Q: What does PBEsol on HSE06 geometries give for an O vacancy with added N (charge +1; 6.7 Å into the amorphous InGa3Zn2O8 from the interface; nearest its centre are N at 0.0 Å, O at 1.5 Å and Ga at 2.0 Å) in a stack of a-HfO2/a-InGa3Zn2O8 stack (remark: atoms' shifts narrowly missed their lab check; one small model of the interface; includes a wider rearrangement of the stack)?
A: The defect-induced initial-state Zn 2p core-level shift for one atom 3.0 Å from the defect center is 0.01 eV, the initial-state O 1s binding-energy shift caused by the defect (mean over 2 atoms 3.1 Å from the defect's centre, the 3rd highest in value of 3 sorts there) is -0.20 eV, the defect-induced chemical shift of the oxygen 1s binding energy (initial state, one atom, 2nd highest value among 3 environments at 3.1 Å from the defect centre) is 0.01 eV, the initial-state contribution to the defect-induced O 1s binding-energy shift ΔEB of an individual atom 3.1 Å from the defect center (algebraically largest of 3 distinct shifts at that distance) is 0.13 eV, the defect-induced initial-state O 1s core-level shift for one atom 3.2 Å from the defect center is 0.12 eV and the defect-induced initial-state O 1s core-level shift for one atom 3.3 Å from the defect center is 0.06 eV.